ZrPo₂Te₃ [Cmcm, No. 63] / r2SCAN+D4 / incompressibility: 21 GPa